At the r2SCAN with HSE06 band edges level, crystalline W3Mo/a-Al2O3 (remark: a learned potential made the glass; doubtful) shows a p-type Schottky barrier of 3.93 eV. According to r2SCAN with HSE06 band edges, crystalline Pt/a-ZrO2, interfacial oxygen 4.5 nm⁻² (remark: a learned potential made the glass; doubtful) has a p-type Schottky barrier of 1.901 eV. According to r2SCAN with HSE06 band edges, Au3Ta/a-Al2O3 (remark: a learned potential made the glass; doubtful) has a p-type Schottky barrier of 3.847 eV. At the r2SCAN with HSE06 band edges level, CoNi/a-HfSiO4 (remark: a learned potential made the glass; doubtful) shows a p-type Schottky barrier of 4.288 eV.